DFT results

We ran r²SCAN molecular dynamics on the recoil ejection of CuCl from the surface of (110)-oriented copper with 1.4 × 10¹⁴ chlorine atoms/cm² added to its bare surface (kick along the outward normal to the group CuCl as a whole with ligands that it shared with its neighbours, which has 7 Cu-Cu and 1 Cl-Cu bonds to the surface and whose Cu lies 1.83 Å below the highest atom, 0.72 nm² cell at 0 K, one trajectory after a recoil of 4.452 eV) and found that its magnetic moment within the CuCl's atomic spheres (at 273.79 fs) is 0.00 μB.